Calculated properties

[AM05] Mg6SSe5 in P3m1, #156: formation energy = -1.24 eV per atom
[PBEsol] Pb2ZnH6 in I4/mmm, #139: formation energy = 0.34 eV per atom
[PBE] TaSbS5 in I4mm (remark: doubtful: it includes the strain energy of another functional's geometry): formation energy = -0.17 eV per atom
[PET-MAD-S 1.6 (machine-learned potential)] GePb3C6 in Cm, #8: formation energy = 0.98 eV per atom
[PBE] In3AlSb2As2 in R3m, #160: formation energy = -0.17 eV per atom
[PBEsol] Li2NbTaO6 in R-3, #148, ordered, space group R-3, 0% unlike pairs (remark: doubtful: it includes the strain energy of another functional's geometry): formation energy = -2.70 eV per atom
[PBE+U] EuCrC3 in Pmma: formation energy = 0.19 eV per atom
[PBEsol] In2GaAsSb2 in C2/m, #12, ordered, space group C2, 50% unlike pairs: formation energy = 0.00 eV per atom
[PET-OMat-S+D3(BJ) (machine-learned potential)] wurtzite boron nitride: formation energy = -1.35 eV per atom [observed: formation enthalpy = -262 kJ/mol (w-BN (wurtzitic), 298 K, derived from measured w-BN to h-BN transformation enthalpy, differential scanning calorimetry)]
[PBE] tetrataenite (NiFe), initial symmetry P4/mmm: formation energy = -0.07 eV per atom
[optB88-vdW] MoSTe in R3m, #160: formation energy = -0.42 eV per atom
[r2SCAN] Fe4InAlB4 in Cmmm, #65 (remark: not the ground state): formation energy = -0.14 eV per atom